We ran r2SCAN on r2SCAN+rVV10 geometries on an O atom (bonded to 2 O) of intact adsorbed O3 on adsorbate-free CoSi2(111) cut to expose an intact Si-Co-Si sandwich layer (adsorbate coverage of 0.91 per nm²) (remark: at best metastable, as a reacted form is lower) and found that its Bader charge of O (ground state) is -0.05 e, its Bader charge of O (with the core hole, counting its charge) is -0.12 e and its adsorbate's gain of Bader electrons with the core hole (which overstates the charge transfer) is 1.00.

When an O atom (bonded to O, and to Ga of the surface) of intact adsorbed O3 on a-InGaZnO4 functionalized with OH at 6.9 groups/nm² (adsorbate coverage of 0.86 per nm²) is calculated with r2SCAN on r2SCAN+rVV10 geometries (remark: one small patch, and a learned potential made the glass; the surface is metastable, as it has a lower form; a bond of the surface opens), the Bader charge of O (ground state) is -0.59 e, the Bader charge of O (with the core hole, counting its charge) is -0.33 e and the adsorbate's gain of Bader electrons with the core hole (which overstates the charge transfer) is 0.41.

When a surface O atom (bonded to H and 2 Hf; donating an H bond to O; 0.6 Å below the surface's top heavy atom; one of 3 alike) of hydroxylated m-HfO2(-111) with terminal and bridging OH coverages of 2.3 and 2.3 nm⁻² is calculated with r2SCAN on r2SCAN+rVV10 geometries, the Bader charge of O (ground state) is -1.37 e and the Bader charge of O (with the core hole, counting its charge) is -0.83 e.

When an O atom (bonded to 1 Al at 1.84 Å and 2 Hf at 2.02 to 2.15 Å; bonded to the added Al; 4.1 Å into the monoclinic HfO2(010) from the electrode's outer plane) at Al on Hf's site (3.3 Å into the monoclinic HfO2(010) from the electrode's outer plane) in a stack of monoclinic HfO2(010) slab contacted on both sides by TiN(001), with a surplus of 3.7 O atoms nm⁻² is calculated with DFT-r2SCAN (remark: one small model of the interface), the Bader charge of O (ground state) is -1.44 e and the gain of electrons on the atom with a core hole (in the bands within about 1 eV of the Fermi level) is 0.00.

We ran r2SCAN on r2SCAN+rVV10 geometries on a surface O atom (bonded to 2 Si, and to Hf of the adsorbate; 2.3 Å below the adsorbate-free surface's top heavy atom) beside intact adsorbed Hf(OMe)4 on amorphous SiO2 with 4.1 OH per nm² (coverage 0.69 per nm²) (remark: one small patch, and a learned potential made the glass; the surface is metastable, as it has a lower form) and found that its Bader charge of O (ground state) is -1.60 e and its Bader charge of O (with the core hole, counting its charge) is -0.93 e.

We ran DFT-r2SCAN on a vacancy of O next to interstitial H in HfZrO4 (Pc) (polar orthorhombic phase, Hf and Zr in alternate (001) planes, charge -1, on the O site with 2 Hf at 2.13 to 2.25 Å and 2 Zr at 2.13 to 2.26 Å) and found that its Bader charge of O (one atom 2.7 Å from the defect's centre) is -1.32 e, its Bader charge of O (mean over 2 atoms 2.8 Å from the defect's centre) is -1.33 e, its Bader charge of O (one atom 3.0 Å from the defect's centre) is -1.35 e, its Bader charge of O (one atom 3.1 Å from the defect's centre) is -1.33 e, its Bader charge of O (one atom 3.2 Å from the defect's centre) is -1.32 e and its Bader charge of O (one atom 3.5 Å from the defect's centre) is -1.32 e.

We ran DFT-r2SCAN on the silicon-carbon pair (Si_Zr–C_O) in monoclinic ZrO2 (q = -2, 4-fold coordinated O site, host O–Zr bond lengths 2.15–2.27 Å) and found that its Bader charge of O (one atom 2.8 Å from the defect's centre) is -1.29 e, its Bader charge of Zr (one atom 2.8 Å from the defect's centre) is 2.56 e, its Bader charge of O (one atom 3.2 Å from the defect's centre, the lower in value of 2 sorts there) is -1.36 e, its Bader charge of O (one atom 3.2 Å from the defect's centre, the higher in value of 2 sorts there) is -1.30 e, its Bader charge of O (one atom 3.4 Å from the defect's centre) is -1.37 e and its Bader charge of Zr (one atom 3.5 Å from the defect's centre) is 2.62 e.

When an O atom (bonded to C and Ga; one of 6 alike) of gaseous tris(acetylacetonato)gallium (Ga(acac)3) (isolated gas-phase molecule) is calculated with r2SCAN on r2SCAN+rVV10 geometries, the Bader charge of O (ground state) is -1.21 e and the Bader charge of O (with the core hole, counting its charge) is -0.72 e.

We ran DFT-r2SCAN on an O atom (bonded to 3 Zr at 2.06 to 2.11 Å; 4.2 Å into the amorphous ZrO2 from the electrode's outer plane) in a stack of TiN(001)/a-ZrO2/TiN(001) stack (remark: one small model of the interface; the stack has a lower, rebuilt form) and found that its Bader charge of O (ground state) is -1.36 e and its gain of electrons on the atom with a core hole (in the bands within about 1 eV of the Fermi level) is 0.00.

We ran DFT-r2SCAN on a silver-on-aluminum substitution in alpha-Al2O3 (charge -2, atom: O with 3 Al at 1.77 to 1.86 Å and 1 Ag at 2.08 Å, 2.1 Å from the defect) and found that its Bader charge of O (ground state) is -1.59 e and its change in the Bader charge of O (from the perfect crystal) is 0.08 e.

When an O atom (bonded to H and C, and to 2 Mo of the surface) of intact adsorbed hexafluoroacetylacetone (enol) on clean Mo(110) surface (adsorbate coverage of 0.89 per nm²) is calculated with r2SCAN on r2SCAN+rVV10 geometries, the Bader charge of O (ground state) is -1.19 e, the Bader charge of O (with the core hole, counting its charge) is -0.83 e and the adsorbate's gain of Bader electrons with the core hole (which overstates the charge transfer) is 0.64.

When the oxygen-oxygen pair (O_i–O_i) in β-Si3N4 (charge -2, on the N site with 3 Si at 1.73 to 1.74 Å, atom: O with 3 Si at 1.67 to 2.00 Å, part of the defect) is calculated with DFT-r2SCAN, the Bader charge of O (ground state) is -1.64 e.

When the tin-copper pair (Sn_Zn–Cu_Zn) in ZnO (charge +1, atom: O with 1 Sn at 1.95 Å, 2 Zn at 2.01 Å and 1 Cu at 2.31 Å, 2.0 Å from the defect) is calculated with DFT-r2SCAN, the Bader charge of O (ground state) is -1.24 e and the change in the Bader charge of O (from the perfect crystal) is 0.03 e.

When an indium-on-tin substitution in rutile SnO2 (P4_2/mnm) (defect charge of -1) is calculated with DFT-r2SCAN, the Bader charge of O (mean over 6 atoms 2.1 Å from the defect's centre) is -1.29 e, the Bader charge of Sn (mean over 2 atoms 3.2 Å from the defect's centre) is 2.58 e, the Bader charge of O (mean over 4 atoms 3.6 Å from the defect's centre) is -1.29 e and the Bader charge of Sn (mean over 3 atoms 3.7 Å from the defect's centre) is 2.57 e.

We ran r2SCAN on r2SCAN+rVV10 geometries on an O atom (in C5H9O2; bonded to C, and to Si of the surface; accepting an H bond from O) of reacted acetylacetone (enol) (turned into C5H9O2 (with H from the slab, on Si)) on Si(111) surface with each outermost Si atom capped by one H atom (adsorbate coverage of 0.87 per nm²) (remark: other products may be lower) and found that its Bader charge of O (ground state) is -1.38 e, its Bader charge of O (with the core hole, counting its charge) is -0.82 e and its adsorbate's gain of Bader electrons with the core hole (which overstates the charge transfer) is 0.20.

We ran r2SCAN on r2SCAN+rVV10 geometries on an O atom (in MoO2; bonded to Mo, and to 3 W of the surface; one of 2 alike) of the adsorbed product of the step MoO2Cl* → MoO2* + Cl* (earlier: MoO2Cl2 dissociates at its bond to Cl) on clean W(110) surface (adsorbate coverage of 0.88 per nm²) (remark: the product may have lower forms) and found that its Bader charge of O (ground state) is -1.19 e, its Bader charge of O (with the core hole, counting its charge) is -0.80 e, its adsorbate's gain of Bader electrons with the core hole (which overstates the charge transfer) is 0.75 and its range of the initial-state O 1s shifts over the like atoms (highest less lowest) is 0.14 eV.

When the gallium-aluminum pair (Ga_i–Al_Ga) in monoclinic Ga2O3 (charge +3, on the Ga site with 4 O at 1.84 to 1.87 Å, atom: O with 1 Al at 1.84 Å and 3 Ga at 1.85 to 2.16 Å, 1.7 Å from the defect) is calculated with DFT-r2SCAN, the Bader charge of O (ground state) is -1.42 e and the change in the Bader charge of O (from the perfect crystal) is -0.11 e.